Simulation summary

## hydroxylated α-Al2O3(0001) (15.3 bridging OH/nm²), C atom (in a molecule with no bond to the surface; bonded to 3 H and Hf) of intact adsorbed Hf(MeCp)2Me(OMe), adsorbed at a surface density of 0.73 × 10¹⁴ per cm²
r2SCAN ΔSCF on r2SCAN+rVV10 geometries results
remark: its lab check passed, but had no case like this
C 1s BE (vs. E_vac of the adsorbate-free surface, one-point calibration to experiment): 287.63 eV

## amorphous SiO2 with 4.1 F per nm², C atom (bonded to H, C and N; one of 2 alike) of intact adsorbed 1,3-dimethylimidazol-2-ylidene, coverage 0.69 per nm²
PBEsol ΔSCF on r2SCAN+rVV10 geometries results
remark: its lab check passed, but had no case like this; one small patch, and a learned potential made the glass; the surface is metastable, as it has a lower form
C 1s BE (vs. E_vac of the adsorbate-free surface, one-point calibration to experiment): 292.01 eV

## HfO2(-111) (monoclinic, hydroxylated, 2.3 terminal OH nm⁻² + 2.3 bridging OH nm⁻²), C atom (in C10H24N3W; bonded to 3 H and N; one of 2 alike) of the adsorbed product of the step O-H* + W(NtBu)2(NMe2)2 → O-W(NtBu)2(NMe2)* + HNMe2, adsorbed at a surface density of 0.76 × 10¹⁴ per cm²
r2SCAN ΔSCF on r2SCAN+rVV10 geometries results
remark: its lab check passed, but had no case like this; the product may have lower forms
C 1s BE (vs. E_vac of the adsorbate-free surface, one-point calibration to experiment): 290.00 eV